DFT results

| formula | space group | method | remark | result |
|---|---|---|---|---|
| Dy1 K3 S6 Y2 | C2/m, #12 | HSE06 | 4f levels left out | calculated energy band gap 3.26 eV |
| Cs2Mg(SeO4)2·6H2O Tutton's salt | - | r2SCAN shifted to the HSE06 gap | - | absorption threshold for vertical transitions at α = 1 μm⁻¹ 6.96 eV; calculated E_onset − E_g 0.77 eV; absorption threshold for vertical transitions at α = 10 μm⁻¹ 7.42 eV; direct optical absorption coefficient α at λ = 589 nm 0.00 per μm; photovoltaic efficiency limit of a 0.5 μm film from direct optical transitions 0.0 % |
| Cr1 Mn3 Se8 | R-3m, #166 | HSE06 | - | calculated energy band gap 0.00 eV |
| Ag1 Cu1 Ir1 | P4/nmm, #129 | r²SCAN | - | resistivity–mean free path product along the worst axis 23.1 ×10⁻¹⁶ Ω m² |